Crystal  Space group  Functional  Remark  Magnetic moment per atom [μB per atom]
MnCoNiSe3  P21/m  rVV10  doubtful  0.16